{"compound": "ordered Zn0.5Hg0.5Se", "space_group": "Cm", "method": "SCAN", "remark": "doubtful: it includes the strain energy of another functional's geometry", "alloy formation enthalpy from the P63mc parent compounds ZnSe and HgSe [meV/atom]": 22.22}